Calculated properties

## low-density non-crystalline InGaZnO4 (mass density 4.75 g/cm³), interstitial H (charge 0; as H on metal; nearest metals Zn at 1.7 Å, In at 2.6 Å, In at 2.8 Å, In at 3.0 Å and Ga at 3.2 Å)
HSE06 on r2SCAN geometries results
remark: not checked against measurements; a learned potential made the glass; the structure isn't a minimum in HSE06; this form is never the stable one in HSE06
In, Ga and H hyperfine-induced ESR width (SD of the full spectrum about its centre): 22.7 mT
standard deviation σ of the entire In, Ga and H hyperfine pattern in ESR after removing the nucleus with the largest contribution: 11.7 mT
spin participation ratio (as a fraction of a cell of about 170 atoms): 0.028